{"compound": "TiTa3C4", "space_group": "Pm-3m", "method": "r2SCAN meta-GGA", "density [g/cm^3]": 12.17, "energy above the lowest-energy combination of other phases [meV/atom]": 1, "cohesion energy [eV per atom]": 8.19, "DOS at EF [per eV per atom]": 0.29}
{"compound": "Sb4As2Te3", "space_group": "C2", "method": "r2SCAN+D4", "cell volume per atom [Å^3/atom]": 29}
{"compound": "MgZn4InAlO8", "space_group": "Pm", "system": "temperature: 300, carriers: electrons, doping: 19", "method": "r2SCAN meta-GGA", "n-type power factor anisotropy at room temperature (AMSET, best-axis peak over worst-axis value at the same doping)": 3.3, "maximum n-type thermoelectric figure of merit at room temperature for an assumed κL": 0.07, "deformation potential Ξ of the conduction band [eV]": 4.5, "ion-clamped dielectric constant passed to AMSET": 3.8, "static dielectric constant used in AMSET": 9.4, "effective polar phonon frequency in energy units [meV]": 61}
{"compound": "Ra2AuP", "space_group": "Fm-3m", "system": "temperature: 600, bands: hse06, carriers: electrons, doping: 19", "method": "r2SCAN's bands fitted to HSE06's (with spin-orbit coupling)", "HSE06 band gap of the underlying bands, including spin–orbit coupling [eV]": 1.05}
{"compound": "Gd2CrTaO7", "space_group": "Imma", "method": "r2SCAN+U", "remark": "the magnetic order is undecided", "magnetic moment [μ_B/atom]": 0.9}
{"compound": "Zr5Te3I", "space_group": "Cm", "system": "start: r²SCAN", "method": "G0W0@r2SCAN", "G0W0 electron lifetime at 2 eV [fs]": 6.3, "electron λ_inel (2 eV, G₀W₀) [nm]": 1.7, "hot-hole lifetime at 2 eV (G0W0) [fs]": 3.8, "G0W0 hole inelastic mean free path at 2 eV [nm]": 0.8, "electron λ_inel (5 eV, G₀W₀) [nm]": 0.4}
{"compound": "CaCoB4", "space_group": "Cmmm", "method": "DFT-LDA", "magnetic moment [μ_B/atom]": 0.0}
{"compound": "Ti3Se4", "space_group": "P6_3/m", "system": "(21-31) slab", "method": "r2SCAN+D4", "surface energy γ [J/m^2]": 0.8}
{"compound": "Zr3TiBe2B6", "space_group": "P6/mmm", "method": "r2SCAN meta-GGA", "modulus of elasticity in shear [GPa]": 205, "E [GPa]": 462}
{"compound": "AgHg2GaTe4", "space_group": "I-4", "method": "HSE06+D3", "computed band gap [eV]": 0.6}
{"compound": "Sb2O(SO4)2", "space_group": "C2", "system": "(001) surface", "method": "DFT (PBEsol)", "ionization energy [eV]": 6.4}
{"compound": "Nb2V4O9", "space_group": "P-3c1", "system": "gap: HSE06, wavelength: 589, thickness: 30", "method": "r2SCAN+U", "computed Kane parameter Ep for the transition across the lowest direct bandgap [eV]": 0.22}
{"compound": "AgCuNiO4", "space_group": "P2/m", "method": "r2SCAN meta-GGA", "density [g/cm^3]": 5.66, "energy above the lowest-energy combination of other phases [meV/atom]": 10, "cohesion energy [eV per atom]": 3.93}
{"compound": "ordered Ga0.5Al1.5Se3", "space_group": "P3", "method": "r2SCAN meta-GGA", "modulus of elasticity in shear [GPa]": 13, "E [GPa]": 30}
{"compound": "Pb4MgSeS4", "space_group": "I4/m", "method": "r2SCAN meta-GGA", "high-frequency dielectric constant": 11.15, "min ω_opt(Γ) [cm⁻¹]": 33, "highest zone-centre phonon wavenumber with the longitudinal-optical (LO) correction [cm⁻¹]": 272, "mean infrared-active phonon frequency [cm⁻¹]": 38}
{"compound": "GeSe", "space_group": "R3m", "method": "r2SCAN meta-GGA", "ΔEf [eV per atom]": -0.2, "measured": "GeSe (Pnma): formation enthalpy = -0.26066 eV/atom (298.15 K)"}
{"compound": "CdIn6As4Se4", "space_group": "F-43m", "method": "r2SCAN+rVV10", "cell volume per atom [Å^3/atom]": 29}
{"compound": "Au3Ge2Si3P6", "space_group": "I-43m", "system": "temperature: 300", "method": "HSE06 hybrid DFT", "κL along the highest-κL direction (BTE, HSE06, 300 K) [W m⁻¹ K⁻¹]": 0.50, "average lattice thermal conductivity without isotope scattering at room temperature from the Boltzmann transport equation using HSE06 [W m⁻¹ K⁻¹]": 0.52, "relative contribution of four-phonon processes to the scattering of heat-carrying modes at room temperature, from the Boltzmann transport equation with HSE06 [%]": 18.0, "κ-weighted median phonon MFP (HSE06, BTE, 300 K) [nm]": 1.6, "aa component of the lattice thermal conductivity tensor at room temperature (phonon Boltzmann equation, DFT-HSE06) [W m⁻¹ K⁻¹]": 0.50, "BTE-calculated LTC along the b axis at room temperature using HSE06 [W m⁻¹ K⁻¹]": 0.50}
{"compound": "LiBO2", "space_group": "Pnma", "method": "r2SCAN+rVV10", "density [g/cm^3]": 2.19, "energy above the lowest-energy combination of other phases [meV/atom]": 42, "cohesion energy [eV per atom]": 5.97, "measured": "LiBO2 (P21/c): density = 2.18 g/cm³"}
{"compound": "Sc5Ta2B13", "space_group": "Cmcm", "method": "r2SCAN meta-GGA", "density [g/cm^3]": 6.07, "energy above the lowest-energy combination of other phases [meV/atom]": 37, "cohesion energy [eV per atom]": 6.72, "DOS at EF [per eV per atom]": 0.23}
{"compound": "K3Nb3O6(BO3)2", "space_group": "P31m", "method": "r2SCAN meta-GGA", "density [g/cm^3]": 3.82, "energy above the lowest-energy combination of other phases [meV/atom]": -10, "cohesion energy [eV per atom]": 6.16}
{"compound": "KSbS2", "space_group": "Cc", "method": "r2SCAN+rVV10", "cell volume per atom [Å^3/atom]": 30}
{"compound": "YBi3Ge3Se9S3", "space_group": "R3c", "method": "HSE06 hybrid DFT", "computed band gap [eV]": 1.8}
{"compound": "LuHfN2", "space_group": "P4/mmm", "method": "r2SCAN meta-GGA", "electron-phonon resistivity at 300 K [micro-ohm cm]": 13}